Simulation summary

Calculations on a neutral Ni vacancy (site 1 of 3) in TiNi7 (space group P-6m2) (24-atom cell, Ni-rich) with BEEF-vdW (remark: doubtful: it includes the strain energy of another functional's geometry) yield a formation energy of 1.48 eV.
With DFT (PBEsol), we obtain for a neutral V-on-Si antisite in VSi2 (space group I4/mmm) (27-atom cell, V-rich) a formation energy of 0.41 eV.
With DFT (PBEsol), we obtain for a neutral H interstitial in Hf2 Rh1 Ru1 (space group Fm-3m) (32-atom cell, from the pure elements) a formation energy of 0.09 eV.
Calculations on a neutral Ti monovacancy (next to 6 Al, 2 Cu and 4 Ti) in Al5 Cu1 Ti6 (space group Cmmm) (36-atom cell, from the pure elements) with DFT (r2SCAN) yield a formation energy of 2.14 eV.
With rVV10, we obtain for a neutral Cu interstitial in TaW3S7Se (space group Pm) (24-atom cell, from the pure elements) a formation energy of 0.19 eV.
With r²SCAN+SOC, we obtain for a neutral Pd monovacancy (next to 8 Pd and 4 Pt) in Pd3 Pt2 (space group I4/mmm) (25-atom cell, Pd-rich) (remark: doubtful: it includes the strain energy of another functional's geometry) a formation energy of 1.21 eV.
Calculations on a neutral Ca self-interstitial in Al1 Ca2 Zn7 (space group P-4m2) (30-atom cell, from the pure elements) with SevenNet-0 (machine-learned potential) yield a formation energy of 1.74 eV.
Calculations on neutral antisite Bi on the In sublattice in Bi1 In2 Mg1 (space group P4/mmm) (32-atom cell, from the pure elements) with DFT (PBEsol) (remark: doubtful) yield a formation energy of 0.03 eV.
Calculations on neutral antisite Ag on the Al sublattice in Ag2 Al1 Ba1 Se4 (space group I222) (32-atom cell, from the pure elements) with SevenNet-l3i5 (machine-learned potential) yield a formation energy of 3.55 eV.
With r²SCAN+rVV10, we obtain for a neutral Li monovacancy in Fe1 Li1 Mg1 O3 (space group C2) (36-atom cell, from the pure elements) a formation energy of 3.99 eV.
Calculations on neutral antisite Ti on the Ga sublattice in Ga2 In1 Ti5 (space group I4/mcm) (32-atom cell, from the pure elements) with MACE-MPA-0 (machine-learned potential) yield a formation energy of 1.51 eV.
With optB88-vdW, we obtain for a neutral Se monovacancy (site 2 of 4) in Hf1 Pt2 Se8 Sn1 (space group C2/m) (24-atom cell, from the pure elements) a formation energy of 1.72 eV.
With hybrid DFT (HSE06), we obtain for a neutral C interstitial in B2 Ba1 Co2 (space group I4/mmm) (25-atom cell, from the pure elements) (remark: doubtful: it includes the strain energy of another functional's geometry) a formation energy of 1.39 eV.
With rev-vdW-DF2, we obtain for a neutral Pd vacancy in Pd4Au3Al (space group I4/mmm) (32-atom cell, from the pure elements) (remark: doubtful: it includes the strain energy of another functional's geometry) a formation energy of 1.08 eV.
With DFT (r2SCAN), we obtain for a neutral Co vacancy (16-fold site) in NbCo5 (space group F-43m) (24-atom cell, Nb-rich) (remark: doubtful: it includes the strain energy of another functional's geometry) a formation energy of 2.01 eV.
With hybrid DFT (HSE06), we obtain for a neutral Pt vacancy (site 1 of 3) in Pt5Cu3 (space group R-3m) (32-atom cell, Cu-rich) (remark: doubtful: it includes the strain energy of another functional's geometry) a formation energy of 1.36 eV.
With hybrid DFT (HSE06), we obtain for a neutral Sb monovacancy in F13 K1 Sb4 (space group I-4) (36-atom cell, from the pure elements) a formation energy of 3.81 eV.
Calculations on a neutral Mg-on-Cu antisite in SrMgCu2 (space group P63/mmc) (32-atom cell, from the pure elements) with hybrid DFT (HSE06) (remark: doubtful: it includes the strain energy of another functional's geometry) yield a formation energy of 0.62 eV.
Calculations on a neutral In monovacancy (12-fold site) in Ca1 In5 Mn1 (space group P4/mmm) (28-atom cell, from the pure elements) with DFT (PBEsol) yield a formation energy of 0.95 eV.
Calculations on a neutral C interstitial in Ga5 La1 Pd1 (space group P4/mmm) (28-atom cell, from the pure elements) with hybrid DFT (HSE06) (remark: doubtful: it includes the strain energy of another functional's geometry) yield a formation energy of 1.56 eV.
With PET-OMAD-S (machine-learned potential), we obtain for a neutral Ca monovacancy in Al1 Ca1 Si1 Zn2 (space group I-4m2) (25-atom cell, from the pure elements) a formation energy of 2.73 eV.
Calculations on a neutral Ir vacancy in Ir2AuZn4 (space group Cmmm) (28-atom cell, from the pure elements) with r²SCAN+D3(BJ)-ATM+SOC yield a formation energy of 1.21 eV.
Calculations on a neutral H interstitial in Cu3 Ta1 Zn2 (space group P4/mmm) (24-atom cell, from the pure elements) with DFT (r2SCAN) (remark: doubtful) yield a formation energy of -0.10 eV.
With DFT (r2SCAN), we obtain for neutral antisite C on the N sublattice (site 3 of 3) in C1 N3 Zr4 (space group P-1) (32-atom cell, from the pure elements) a formation energy of 1.46 eV.
With r²SCAN+SOC, we obtain for a neutral Mg-on-La antisite (site 2 of 4) in MgLa9Sn2 (space group P4/mmm) (24-atom cell, from the pure elements) (remark: doubtful: it includes the strain energy of another functional's geometry) a formation energy of 0.51 eV.
Calculations on a neutral Pd vacancy (next to 3 Si) in Sr3Pd3Si (space group P-1) (28-atom cell, from the pure elements) with r²SCAN+D3(BJ)-ATM+SOC (remark: doubtful: it includes the strain energy of another functional's geometry) yield a formation energy of 2.09 eV.
Calculations on neutral antisite Ca on the La sublattice in Ca1 La2 Zn1 (space group Immm) (36-atom cell, from the pure elements) with DFT (PBEsol) yield a formation energy of 0.29 eV.
With OFR2, we obtain for a neutral Pd monovacancy (site 4 of 5) in Cr1 Pd14 Te1 (space group P4/mmm) (32-atom cell, from the pure elements) (remark: doubtful: it includes the strain energy of another functional's geometry) a formation energy of 0.73 eV.
Calculations on neutral antisite Hf on the In sublattice in Hf4 In1 N2 Zn1 (space group P-6m2) (32-atom cell, from the pure elements) with r²SCAN+SOC yield a formation energy of 0.88 eV.
Calculations on a neutral Sc-on-Y antisite (site 3 of 3) in Y6ScAlN8 (space group R-3m) (48-atom cell, from the pure elements) with DFT (LDA) (remark: doubtful: it includes the strain energy of another functional's geometry) yield a formation energy of -0.12 eV.
With rev-vdW-DF2, we obtain for a neutral Si-on-Ge antisite (next to 1 Ge, 2 Si and 1 Sn) in SnGe2Si13 (space group Cm) (32-atom cell, from the pure elements) (remark: doubtful: it includes the strain energy of another functional's geometry) a formation energy of -0.05 eV.
With MACE-MPA-0 (machine-learned potential), we obtain for a neutral Al monovacancy (site 1 of 2) in Al2 In1 N4 Y1 (space group I-4) (40-atom cell, from the pure elements) a formation energy of 7.33 eV.